First-principles data

According to DFT-HSE06, Ag2TlPO4 [No. 121] has an E_f of -1.30 eV/atom.
According to r2SCANh, V2O3F [No. 38] has a mean atomic volume of 10.3 Å^3/atom.
According to HSEsol, vacancy-ordered double perovskite HfK2Cl6 has a net magnetization of 0.00 μB per atom.
According to DFT-HSE06, Si3As4Te3 [R3m] has a theoretical band gap of 1.36 eV.
According to DFT-HSE06, CsCdN3O6 [No. 146] has a net magnetization of 0.00 μB per atom.
At the r2SCAN+rVV10 level, HgPb4S5 [No. 12] shows a mean atomic volume of 26.0 Å^3/atom.
At the DFT-r2SCAN level, C14 HfFe2 [P63/mmc] shows a density of 11.06 g/cm³, an energy relative to competing phases of 12 meV per atom, a cohesive energy (E_coh) of 5.47 eV/atom and a N(EF) of 0.52 per eV per atom.
At the DFT-r2SCAN level, CuPt4K [No. 187] shows an E_f of -0.15 eV/atom.
At the DFT-PBE level, SnSc2K2S6 [No. 162] shows a density of 2.81 g/cm³ and a cohesive energy (E_coh) of 4.25 eV/atom.
According to the RPA on formation and cohesion (on PBEsol's orbitals), ZrPt2Si [No. 63] (remark: from hcp Zr) has an ACFDT-RPA formation energy of -1.09 eV/atom.
According to r2SCAN+U, UPaCs2O6 [No. 225] has a bulk elastic modulus of 143 GPa.
According to DFT-PBE, WTiZr [No. 74] has an E_f of -0.01 eV/atom.
At the DD-r2SCANH with spin-orbit coupling level, orthorhombic TiLa2O5 shows a theoretical band gap of 6.07 eV.
According to DFT-PBE, CeB3C [No. 127] has a density of 6.25 g/cm³, an energy relative to competing phases of 119 meV per atom, a cohesive energy (E_coh) of 6.60 eV/atom and a N(EF) of 0.70 per eV per atom.
At the DFT-r2SCAN level, Al2MgSi2C4 [No. 164] shows a density of 3.11 g/cm³, an energy relative to competing phases of 100 meV per atom and a cohesive energy (E_coh) of 5.55 eV/atom.
At the r2SCAN+rVV10 level, Be2MnP2 [No. 137] shows a net magnetization of 0.00 μB per atom.
At the DFT-PBE level, AlTa4Ge [No. 124] shows a theoretical band gap of 0.00 eV.
At the DFT-PBE level, RhTi8 [No. 148] shows an E_f of -0.18 eV/atom.
According to DFT-r2SCAN, AlGdSi2 [No. 164] has a mean atomic volume of 19.9 Å^3/atom.
According to r2SCAN+rVV10, AuCa2Sb [No. 225] (NM calculation) has a bulk elastic modulus of 51 GPa.
According to r2SCANh, CdCa2TeO6 [No. 14] has a mean atomic volume of 12.7 Å^3/atom.
At the DFT-r2SCAN level, SnInNi4Mn2 [No. 123] shows a density of 8.81 g/cm³, an energy relative to competing phases of 30 meV per atom, a cohesive energy (E_coh) of 4.07 eV/atom and a N(EF) of 0.60 per eV per atom.
According to DFT-r2SCAN, Mn2LaSiP [No. 107] has a net magnetization of 0.00 μB per atom.
At the DFT-r2SCAN level, IrCeGe [No. 62] (remark: the magnetic order is undecided) shows a maximum atomic magnetic moment μ_max of 0.78 μB, a spontaneous magnetization of 0.00 T, a magnitude of the spin polarisation of the Fermi-level density of states of 0.0 % and an E(lowest non-FM order) − E(FM) of -4 meV per magnetic atom.
At the a learned potential, harmonic, on a structure that the potential relaxed and DFT didn't level, CoRh2Ge [No. 139] shows a lowest Γ-point optical phonon frequency from a machine-learned potential (negative if imaginary) of 123 cm^-1, an ω_max(Γ) (MLIP, no LO-TO splitting) of 248 cm^-1, a lowest cell-doubling zone-boundary phonon frequency (MLIP, imaginary modes shown as negative) of -62 cm^-1, a largest imaginary phonon frequency from a machine-learning potential (given as negative, 0 if none) of -62 cm^-1 and a MLIP maximum phonon frequency of 268 cm^-1.
At the DFT-PBEsol level, Ga2HfO4 [P2/m] shows a PBEsol temperature derivative of pressure at constant volume and 300 K of 0.92 MPa/K.
At the r2SCAN+U level, MnCdCl4 [No. 43] shows a maximum atomic magnetic moment μ_max of 4.50 μB, a spontaneous magnetization of 0.00 T and an E(lowest non-FM order) − E(FM) of -13 meV per magnetic atom.
According to DFT-r2SCAN, In2Pt2Rb [No. 139] (NM calculation) has a theoretical band gap of 0.00 eV.
At the r2SCAN+rVV10 level, BiCaRb [No. 129] shows a bulk elastic modulus of 19 GPa.
According to r2SCAN+rVV10, AgPd2Te [No. 225] has a shear elastic modulus of 26 GPa and a modulus of elasticity in tension of 73 GPa.
At the DFT-PBE level, MnLaSbO [No. 129] shows a net magnetization of 0.00 μB per atom.
At the DFT-r2SCAN level, Pd2NaKH6 [No. 225] shows a mean atomic volume of 9.9 Å^3/atom.